Calculated properties

| Compound | Symmetry | Case | Theory | Remark | Substitution energy E_sub [eV] |
|---|---|---|---|---|---|
| Nb2TaN3 | #44 | vanadium incorporated on the Nb sublattice (site 2 of 2), 1 of 8 replaced | r2SCAN+D3(BJ) | - | 0.36 |
| InCuRhNb | #216 | Hf incorporated on the Nb sublattice, 1 of 8 replaced | GGA-PBEsol | - | -0.85 |
| ordered PtS0.8Se0.6Te0.6 | #1 | Cl incorporated on the S sublattice (site 4 of 4), 1 of 8 replaced | r²SCAN | doubtful: it includes the strain energy of another functional's geometry | -0.07 |
| Bi2Pd4Ba | #136 | Sb incorporated on the Bi sublattice, 1 of 8 replaced | MACE-MPA-0 (machine-learned potential) | - | -0.60 |
| Pb2NaO6I | #14 | F incorporated on the O sublattice (site 3 of 3), 1 of 24 replaced | r2SCAN+rVV10 | doubtful: it includes the strain energy of another functional's geometry | -0.52 |
| RhIrMg4Ge2 | #187 | Si incorporated on the Ge sublattice (next to 3 Ir), 1 of 8 replaced | PET-OMat-S (machine-learned potential) | - | -0.40 |
| SrCaN4 | C2 | Lu substituting for Sr, 1 in 4 | GGA-PBEsol | - | -0.40 |
| PdCs2H2 | #139 | Sr incorporated on the Cs sublattice, 1 of 10 replaced | SCAN+rVV10 | doubtful: it includes the strain energy of another functional's geometry | -0.25 |
| NbCaO3 | #161 | Ag incorporated on the Ca sublattice, 1 of 6 replaced | r²SCAN | - | 4.04 |
| Ca3SiO5 (tricalcium silicate) | #186 | Ge incorporated on the Si sublattice, 1 of 4 replaced | r²SCAN | - | 3.76 |
| Al3Ga2N4P | #160 | C incorporated on the N sublattice (site 3 of 4), 1 of 12 replaced | PET-OMAD-S (machine-learned potential) | - | 2.34 |
| Si4CGe3 | #121 | P incorporated on the C sublattice, 1 of 8 replaced | MS0 | doubtful: it includes the strain energy of another functional's geometry | -0.39 |
| CuYMg | #12 | Sn incorporated on the Mg sublattice, 1 of 12 replaced | PET-OMAD-S (machine-learned potential) | - | -1.18 |
| Cu2YCa2 | #127 | Co incorporated on the Cu sublattice, 1 of 12 replaced | HSE | doubtful | 1.56 |
| TiMnAgS4 | #74 | Pt incorporated on the Ag sublattice, 1 of 4 replaced | HSE | doubtful: it includes the strain energy of another functional's geometry | 0.85 |
| Y2Ni4ZnAs3 | C222 | Au substituting for Ni (site 2 of 3), 1 in 12 | DFT-LDA | doubtful: it includes the strain energy of another functional's geometry | 1.08 |